DFT results

HfO2:(Ba,Nb) in the polar Pca2₁ phase, on 6.25% and 12.5% of cation sites respectively, unstressed, disorder represented by a single Hf26Nb4Ba2O64 quasirandom cell / r2SCAN+rVV10 / CN_eff(Nb): 6.4 / average bond distance of Nb to its bonded neighbors: 2.040 angstrom / CN_eff(Hf): 6.6 / average bond distance of Hf to its bonded neighbors: 2.132 angstrom / CN_eff(Ba): 6.8 / average bond distance of Ba to its bonded neighbors: 2.506 angstrom
Hf0.5Zr0.5O2 + 6.25 at.% Sr + 12.5 at.% Nb (cation basis), orthorhombic Pbca, antipolar, unstressed, disorder represented by a single Hf13Zr13Nb4Sr2O64 quasirandom cell / r2SCAN+rVV10 / CN_eff(Nb): 6.3 / average bond distance of Nb to its bonded neighbors: 2.040 angstrom / CN_eff(Hf): 6.8 / average bond distance of Hf to its bonded neighbors: 2.135 angstrom / CN_eff(Zr): 6.7 / average bond distance of Zr to its bonded neighbors: 2.146 angstrom